Calculated properties

Within PBEsol, L12 Fe3Ni (space group Pm-3m) is found to have a net moment of 1.86 μB per atom.
Within PBE, SrCaRu₂O₆ (space group I4̄2m) ((001) biaxial strain, ε_∥ = +1%, ε_⊥ = 0) is found to have a density of states within about 0.2 eV of the Fermi level of 0.466 states/eV per atom, a spin polarisation near the Fermi level of -47.82 %, a largest spin moment on one atom of 1.352 μB, an energy relative to the unstrained cell of 2.464 meV/atom and a mean in-plane stress, positive in tension of 3.483 GPa.
Within PBE, ZrSiSe (space group P4/nmm) is found to have a density of 5.827 g/cm³, a mean distance to the nearest neighbour of 2.694 Å, a lattice constant a of 3.611 Å, a lattice constant c of 8.667 Å and a mean distance from the Se site to its 5 nearest neighbours of 2.869 Å. As measured, it has a density of 5.98 g/cm³ (tetragonal, X-ray density) and a = 3.623 Å (tetragonal).
Within PBEsol, γ-P₃N₅ is found to have a theoretical band gap of 2.54 eV. When P3N5 (amorphous) is measured, the optical gap is 5.1 eV (film, approximate value).
Within r2SCAN, MgSiO₃ ilmenite (-1.5% equibiaxial strain in (0001)) is found to have an energy relative to the unstrained cell of 7.366 meV/atom and a mean in-plane stress, positive in tension of -9.172 GPa.
A two-dimensional crystal of ZrPtSe₃Te (under an in-plane biaxial strain of +2%) was studied in LDA, where its energy relative to the unstrained cell equals 6.589 meV/atom and its mean in-plane stress, positive in tension equals 1.412 N/m.
CoP₂O₆ (space group P4₂/mnm) was studied in PBEsol, where its largest spin moment on one atom equals 2.513 μB.
Within r2SCAN, ScGaO3 (space group Cm) (-2.4% biaxial strain in the (010) plane) is found to have a mean electron mass of 0.45 electron masses.
Ga₄PAs₂Sb (space group Pm) ((100) biaxial strain, ε_∥ = -1.5%, ε_⊥ = 0) was studied in LDA, where its theoretical band gap equals 0.00 eV.
Within r2SCAN, TaNb₂WO₈ (space group P1̄) is found to have a lattice constant a of 4.952 Å, a lattice constant b of 5.655 Å, a lattice constant c of 5.703 Å, a density of 8.115 g/cm³, a mean distance to the nearest neighbour of 1.994 Å and a shortest distance from O to its first shell of neighbours of 1.962 Å.
Within PBEsol, TaNbO₄ (space group P4̄2₁m) (shear strain of +1.5% between the [001] and [100] directions) is found to have a density of states within about 0.4 eV of the Fermi level of 0.457 states/eV per atom.
Y2Co2Al2O9 (space group Pbam) was studied in r2SCAN, where its largest spin moment on one atom equals 2.860 μB.
Within PBE, TlSe-type InGaSe₂ (-1.5% equibiaxial strain in (100)) is found to have an energy relative to the unstrained cell of 2.602 meV/atom and a mean in-plane stress, positive in tension of -0.956 GPa.
Within rev-vdW-DF2, Sc₂Ge₂Te₅ (space group P3̄m1) (+3% equibiaxial strain in (0001)) is found to have a volume of 29.6 Å³ per atom.
SrPbTi₂O₆ (space group P4mm) was studied in PBE, where its hole mass (harmonic mean over directions) equals 0.527 m_e, its shear modulus (Hill average) equals 43.05 GPa, its Young's modulus (Hill average) equals 107.9 GPa, its elastic constant C11 equals 271.9 GPa and its elastic constant C12 equals 71.34 GPa.
Within LDA, KAsCO (space group R3m) (remark: without LO-TO splitting) is found to have a top optical phonon of 1753 cm⁻¹.
Within r2SCAN, RuRh (space group C2) is found to have a volume of 13.6 Å³ per atom.
Within PBEsol, In₃Ga₂P₄As (space group Imm2) is found to have an energy of formation of -0.25 eV per atom.
Within PBE, CaSnSe₂ (space group R3̄m) is found to have a hole mass (harmonic mean over directions) of 0.268 m_e.
MgZnPb₂Sb₄ (space group I4̄) was studied in PBEsol, where its density equals 6.025 g/cm³, its mean distance to the nearest neighbour equals 2.723 Å, its lattice constant a equals 6.453 Å, its lattice constant c equals 13.12 Å and its mean distance from the Pb site to its 4 nearest neighbours equals 2.913 Å.
Zr₈C₃N₅ (space group Cm) was studied in r2SCAN+rVV10, where its density of states within about 0.4 eV of the Fermi level equals 0.262 states/eV per atom.
La₂Si₂O₇ (space group P2₁/m) was studied in MACE-MPA-0+D3(BJ) (machine-learned potential) (remark: without LO-TO splitting), where its top optical phonon equals 1000 cm⁻¹.
TlGaPAs (space group Pmm2) (-0.75% equibiaxial strain in (001)) was studied in PBEsol, where its lowest optical phonon at the zone centre (negative if imaginary) equals 47.35 cm⁻¹.
TiMo (space group R3̄m) was studied in r2SCAN, where its density of states within about 0.2 eV of the Fermi level equals 1.155 states/eV per atom, its mean Fermi velocity equals 4.228 10⁵ m/s and its energy relative to the C2/m structure equals 113.4 meV/atom.